Calculated properties

When a neutral Ta vacancy in Ta2MnCo (P4/mmm) (32-atom cell) is calculated with DFT (PBEsol), the density of states within about 0.4 eV of the Fermi energy is 0.764 states/eV per atom, the spin polarization near E<sub>F</sub> is 9.47 %, the net spin magnetic moment per cell is 9.39 μB and the largest on-site spin moment is 1.179 μB. We ran hybrid DFT (HSE06) on Cu<sub>4</sub>Ca<sub>3</sub>Sr (P3m1, No. 156) and found that its density of states within about 0.4 eV of the Fermi energy is 0.521 states/eV per atom. When Ti2RhPtCuAgAl2 (I-4) is calculated with r2SCAN-L, the density of states within about 0.4 eV of the Fermi energy is 0.573 states/eV per atom. We ran AM05 on Ar<sub>i</sub><sup>0</sup> in GaIr<sub>2</sub>Sr<sub>2</sub>Si (P4mm, No. 99) (24-atom cell) and found that its density of states within about 0.4 eV of the Fermi energy is 0.471 states/eV per atom. When Cu<sub>6</sub>Ba<sub>3</sub>Si<sub>2</sub>Ge (C2/m, No. 12) is calculated with PBEsol+D3(BJ), the density of states within about 0.4 eV of the Fermi energy is 0.440 states/eV per atom. We ran hybrid DFT (HSE06) on a neutral C interstitial in Rh2ZnIn5 (P42/m) (32-atom cell) and found that its density of states within about 0.4 eV of the Fermi energy is 0.224 states/eV per atom. We ran DFT (r2SCAN) on Ta<sub>Nb</sub> (site 8 of 8) in Nb<sub>8</sub>As<sub>3</sub>P<sub>5</sub> (Pmm2, No. 25) (12.5% Ta) and found that its density of states within about 0.4 eV of the Fermi energy is 0.238 states/eV per atom. When a neutral C-on-N antisite in Nb2CN (Cmc21) (32-atom cell) is calculated with DFT-LDA, the density of states within about 0.4 eV of the Fermi energy is 0.569 states/eV per atom.